Computed values

Within r2SCAN, the point defect Sn_P (site 4 of 5) in triclinic In4Al2P5Sb (space group P1) (substituted fraction x = 1/10) is found to have a lattice parameter a of 4.182 Å, a unit-cell edge length b of 7.197 Å, a c lattice constant of 11.15 Å, a mean distance between the dopant and its 4 nearest neighbours of 2.712 Å and a ΔV_atom/V_atom of 2.792 %. tetragonal V2MoO6 (space group P42/mnm) was studied in PBEsol, where its lattice parameter a equals 4.663 Å, its c lattice constant equals 8.228 Å, its ρ equals 5.454 g/cm³, its average nearest-neighbor distance ⟨dNN⟩ equals 1.910 Å and its minimum atomic pair distance r_min equals 1.880 Å. CaO2 (space group C2/c) was studied in r2SCAN, where its lattice parameter a equals 7.086 Å, its unit-cell edge length b equals 3.557 Å and its c lattice constant equals 6.690 Å. Sb substituting for Bi in Pt2BiTe3 (space group P-3m1) (1 in 6) was studied in r2SCAN, where its lattice parameter a equals 8.166 Å, its c lattice constant equals 5.379 Å, its mean distance between the dopant and its 3 nearest neighbours equals 2.741 Å and its ΔV_atom/V_atom equals -0.600 %. Within r2SCAN, tetragonal TaW2Mo2Si10 (space group I4/mmm) is found to have a lattice parameter a of 3.216 Å and a c lattice constant of 39.43 Å. Within r2SCAN, trigonal ScPd2AgGa2 (space group P-3m1) is found to have a lattice parameter a of 4.399 Å and a c lattice constant of 5.857 Å. rhombohedral RbEuSe2 (space group R-3m) was studied in PBEsol, where its lattice parameter a equals 4.293 Å, its c lattice constant equals 23.46 Å, its ρ equals 5.260 g/cm³, its average nearest-neighbor distance ⟨dNN⟩ equals 3.049 Å and its average distance d_avg from Se to the 3 nearest atoms equals 2.924 Å. The point defect Pb_Sn (11-fold site) in monoclinic SrSn4 (space group C2/c) (substituted fraction x = 1/24) was studied in r2SCAN, where its lattice parameter a equals 4.675 Å, its unit-cell edge length b equals 17.48 Å, its c lattice constant equals 7.130 Å, its mean distance between the dopant and its 11 nearest neighbours equals 3.421 Å and its ΔV_atom/V_atom equals 0.519 %. Within HSE06+D3, HfSnS4 (space group C2/c) is found to have a lattice parameter a of 12.16 Å, a unit-cell edge length b of 7.319 Å, a c lattice constant of 6.286 Å, a ρ of 5.051 g/cm³, an average nearest-neighbor distance ⟨dNN⟩ of 2.515 Å and an angle between the a and c axes of the conventional cell of 90.94 degrees. Within r2SCAN, the point defect Sn_Pt in tetragonal platinum(II) sulfide (substituted fraction x = 1/16) is found to have a lattice parameter a of 3.520 Å, a c lattice constant of 6.157 Å, a mean distance between the dopant and its 4 nearest neighbours of 2.606 Å and a ΔV_atom/V_atom of 2.154 %. Within r2SCAN, orthorhombic PtPdAl (space group Pnma) is found to have a lattice parameter a of 5.408 Å, a unit-cell edge length b of 4.077 Å and a c lattice constant of 7.866 Å. tetragonal Ti2NbPd9 (space group P4/mmm) was studied in r2SCAN, where its lattice parameter a equals 3.910 Å and its c lattice constant equals 11.74 Å. The point defect Cu_Mg (site 2 of 2) in orthorhombic Mg6CdZnO8 (space group Cmmm) (substituted fraction x = 1/12) was studied in r2SCAN, where its lattice parameter a equals 6.103 Å, its unit-cell edge length b equals 17.13 Å, its c lattice constant equals 3.039 Å, its mean distance between the dopant and its 6 nearest neighbours equals 2.140 Å and its ΔV_atom/V_atom equals 0.086 %. Within r2SCAN, the point defect Zn_Ta in rhombohedral double perovskite Ba2BiTaO6 (substituted fraction x = 1/4) is found to have a lattice parameter a of 6.019 Å, a c lattice constant of 14.68 Å, a mean distance between the dopant and its 6 nearest neighbours of 2.090 Å and a ΔV_atom/V_atom of -2.715 %. Within HSE06+D3, As substituting for P in P2S3 (space group Pmn21) (1 in 16) is found to have a lattice parameter a of 10.62 Å, a unit-cell edge length b of 5.327 Å, a c lattice constant of 4.558 Å, a mean distance between the dopant and its 3 nearest neighbours of 2.261 Å and a ΔV_atom/V_atom of 0.489 %. Al substituting for Si (site 1 of 3) in Y2Ir3Si5 (space group C2/c) (1 in 20) was studied in r2SCAN, where its lattice parameter a equals 12.84 Å, its unit-cell edge length b equals 9.964 Å, its c lattice constant equals 5.804 Å, its mean distance between the dopant and its 4 nearest neighbours equals 2.499 Å and its ΔV_atom/V_atom equals 0.344 %. Within r2SCAN, Sc2Zr3N4 (space group P-3m1) is found to have a lattice parameter a of 3.228 Å and a c lattice constant of 13.10 Å. Within r2SCAN, the point defect P_Se (site 5 of 5) in monoclinic MgZn5SSe5 (space group Pm) (substituted fraction x = 1/10) is found to have a lattice parameter a of 6.904 Å, a unit-cell edge length b of 3.965 Å, a c lattice constant of 9.852 Å, a mean distance between the dopant and its 4 nearest neighbours of 2.328 Å and a ΔV_atom/V_atom of -1.140 %. The point defect Mo_Ti (site 1 of 5) in tetragonal Ti5Ga11 (space group P4mm) (doped with 10% molybdenum) was studied in r2SCAN, where its lattice parameter a equals 3.851 Å, its c lattice constant equals 16.52 Å, its mean distance between the dopant and its 12 nearest neighbours equals 2.809 Å and its ΔV_atom/V_atom equals -0.496 %. Within PBEsol, monoclinic YFeF6 (space group C2/m) is found to have a lattice parameter a of 5.288 Å, a unit-cell edge length b of 8.444 Å, a c lattice constant of 5.155 Å, a ρ of 3.822 g/cm³, an average nearest-neighbor distance ⟨dNN⟩ of 1.969 Å and an angle between the a and c axes of the conventional cell of 102.4 degrees. hexagonal IrZn2Ge (space group P63/mmc) was studied in r2SCAN, where its lattice parameter a equals 4.155 Å, its c lattice constant equals 8.249 Å, its ρ equals 10.65 g/cm³, its average nearest-neighbor distance ⟨dNN⟩ equals 2.519 Å and its minimum atomic pair distance r_min equals 2.399 Å. The point defect Mg_Si in orthorhombic CoNiSi (space group Pnma) (substituted fraction x = 1/8) was studied in PBEsol, where its lattice parameter a equals 4.897 Å, its unit-cell edge length b equals 3.680 Å, its c lattice constant equals 7.056 Å, its mean distance between the dopant and its 10 nearest neighbours equals 2.484 Å and its ΔV_atom/V_atom equals 1.461 %. Within r2SCAN, orthorhombic Ba3Sr (space group Cmcm) is found to have a lattice parameter a of 9.993 Å, a unit-cell edge length b of 14.12 Å, a c lattice constant of 7.090 Å, a ρ of 3.317 g/cm³, an average nearest-neighbor distance ⟨dNN⟩ of 4.309 Å and a minimum atomic pair distance r_min of 4.307 Å. Within r2SCAN, tetragonal HfPdCu (space group P4/mmm) is found to have a lattice parameter a of 3.363 Å, a c lattice constant of 8.419 Å, a ρ of 12.16 g/cm³, an average nearest-neighbor distance ⟨dNN⟩ of 2.743 Å and a minimum atomic pair distance r_min of 2.722 Å. Within r2SCAN, the point defect Ga_Hg (next to 2 Se and 2 Te) in monoclinic Cd2Hg4Se3Te3 (space group Cm) (substituted fraction x = 1/12) is found to have a lattice parameter a of 7.781 Å, a unit-cell edge length b of 13.50 Å, a c lattice constant of 7.783 Å, a mean distance between the dopant and its 4 nearest neighbours of 2.567 Å and a ΔV_atom/V_atom of -0.562 %. Within PBEsol, triclinic CdSn2ZnTe4 (space group P-1) is found to have a lattice parameter a of 4.277 Å, a unit-cell edge length b of 7.394 Å, a c lattice constant of 7.435 Å, a ρ of 6.937 g/cm³, an average nearest-neighbor distance ⟨dNN⟩ of 2.951 Å and an average distance d_avg from Cd to the 6 nearest atoms of 3.007 Å. N substituting for O in CdPbO3 (space group R-3) (1 in 18) was studied in r2SCAN, where its lattice parameter a equals 5.689 Å, its c lattice constant equals 15.07 Å, its mean distance between the dopant and its 4 nearest neighbours equals 2.325 Å and its ΔV_atom/V_atom equals 0.698 %. Within r2SCAN, Y2Ni2Ga (space group Immm) is found to have a lattice parameter a of 4.171 Å, a unit-cell edge length b of 5.324 Å, a c lattice constant of 8.267 Å, a ρ of 6.601 g/cm³, an average nearest-neighbor distance ⟨dNN⟩ of 2.636 Å and a minimum atomic pair distance r_min of 2.480 Å. Within r2SCAN, orthorhombic Ca2Ni4ZnP3 (space group C222) is found to have a lattice parameter a of 5.564 Å, a unit-cell edge length b of 5.577 Å and a c lattice constant of 9.335 Å. Within HSE06, Cs2CoS2F (space group P-3m1) is found to have a lattice parameter a of 3.669 Å, a c lattice constant of 11.37 Å, a ρ of 5.109 g/cm³, an average nearest-neighbor distance ⟨dNN⟩ of 2.639 Å and an average distance d_avg from S to the 3 nearest atoms of 2.378 Å. tetragonal NiBiO4 (space group I41md) was studied in r2SCAN, where its lattice parameter a equals 6.732 Å, its c lattice constant equals 6.156 Å, its ρ equals 7.895 g/cm³, its average nearest-neighbor distance ⟨dNN⟩ equals 1.929 Å and its average distance d_avg from Bi to the 6 nearest atoms equals 2.102 Å. Within PBEsol, a (0001) film of TiZn3 (about 8 Å thick) is found to have a lattice parameter a of 5.537 Å, an average nearest-neighbor distance ⟨dNN⟩ of 2.616 Å and a thickness between the outermost atoms of 6.490 Å.